a free-standing (011) film of 8 cation layers cut from polar orthorhombic (Pca21) ZrO2, polar axis c, at +3% biaxial strain, bare, faces named by its polarization as cut / one-shot HSE06 on r2SCAN+rVV10 orbitals and geometries (remark: not checked against measurements; the film left that phase as it relaxed, and what it became depends on the search; the k-mesh can miss a band edge) / IP of the P+ surface: 7.05 eV / ionization energy of the negative polar surface: 7.05 eV / EA of the positively polarized surface: 1.61 eV / depth of the conduction band minimum below the vacuum level of the negative polar face: 1.61 eV / calculated band-gap energy (counting any surface states): 5.45 eV
isolated AlN(11-20) slab of 5 cation planes built from the P6_3mc wurtzite phase, adsorbate-free / HSE06 on r2SCAN+rVV10 geometries (remark: this method missed its lab check; the k-mesh can miss a band edge) / ionisation potential from the bulk valence band maximum averaged over the two faces: 6.81 eV
free-standing (011) slab of monoclinic (P21/c) HfO2 with 5 cation layers, adsorbate-free / one-shot HSE06 on r2SCAN+rVV10 orbitals and geometries (remark: not checked against measurements; the k-mesh can miss a band edge) / depth of the valence band maximum below the higher of the two surface vacuum levels: 7.34 eV / ionization energy of the surface with the lower vacuum level: 6.76 eV / electron affinity of the surface with the higher vacuum level: 2.18 eV / electron affinity E_ea of the termination with the lower vacuum energy: 1.59 eV / calculated band-gap energy (counting any surface states): 5.16 eV
free-standing β-Ga2O3 (-201) slab (C2/m phase) with 6 cation layers, planes indexed in a 12.2 × 3.0 × 5.8 Å lattice, (2×1) surface mesh, loading of 4 HF/45 Å² on each face / r2SCAN+rVV10 (remark: the same calculation in HSE06 missed its lab check; sensitive to the arrangement of H; the k-mesh can miss a band edge) / ionisation potential from the bulk valence band maximum averaged over the two faces: 6.83 eV
a free-standing (110) film of 4 cation layers cut from monoclinic (P21/c) Hf0.5Zr0.5O2, Hf and Zr in alternate planes, bare / r2SCAN+rVV10 (remark: the same calculation in HSE06 missed its lab check; the k-mesh can miss a band edge) / ionisation potential from the bulk valence band maximum averaged over the two faces: 6.20 eV
free-standing (-111) slab of monoclinic (P21/c) HfO2 with 6 cation layers, bare, doped with 1 Al for Hf and 1 F for O per 44 Å² cell, dopants in the middle layers / one-shot HSE06 on r2SCAN+rVV10 orbitals and geometries (remark: not checked against measurements; the k-mesh can miss a band edge) / depth of the valence band maximum below the higher of the two surface vacuum levels: 7.63 eV / ionization energy of the surface with the lower vacuum level: 7.56 eV / electron affinity of the surface with the higher vacuum level: 2.17 eV / electron affinity E_ea of the termination with the lower vacuum energy: 2.10 eV / calculated band-gap energy (counting any surface states): 5.46 eV
free-standing (100)-oriented anatase TiO2 film (I41/amd, 8 cation layers thick), 2×1 supercell, 4 HCl adsorbed on each surface per 72 Å² cell / r2SCAN+rVV10 (remark: the same calculation in HSE06 missed its lab check; sensitive to the arrangement of H; the k-mesh can miss a band edge) / ionisation potential from the bulk valence band maximum averaged over the two faces: 8.46 eV
freestanding (110)-oriented film of rocksalt MgO (Fm-3m, 10 cation layers thick), 2×2 cell, with 1 × (3 O replaced by 2 N) on each face per 50 Å² cell / r2SCAN+rVV10 (remark: not checked against measurements; the k-mesh can miss a band edge) / ionization energy averaged over both surfaces: 4.46 eV / E_vac − E_CBM averaged over both faces: 2.54 eV / calculated band-gap energy (counting any surface states): 1.93 eV
a free-standing (100) film of 6 cation layers cut from polar orthorhombic (Pca21) HfO2, polar axis c, 1×2 cell, bare, doped with 2 La for Hf and 1 O vacancy per 51 Å² cell, dopants in the outermost cation layer / r2SCAN+rVV10 (remark: not checked against measurements; the doped film is only metastable; the k-mesh can miss a band edge) / ionisation energy at the face closer to the dopants: 5.57 eV / ionization potential on the side away from the dopants: 7.67 eV / electron affinity E_ea of the film face nearer the dopant atoms: 1.81 eV / electron affinity (EA) at the face farther from the dopants: 3.91 eV / calculated band-gap energy (counting any surface states): 3.76 eV
free-standing (100) film of 3 cation layers cut from body-centred tetragonal (P42/mnm) GaN, bare slab, Miller indices for a 5.5 × 5.5 × 3.2 Å cell / one-shot HSE06 on r2SCAN+rVV10 orbitals and geometries (remark: this method missed its lab check; the k-mesh can miss a band edge) / ionisation potential from the bulk valence band maximum averaged over the two faces: 6.43 eV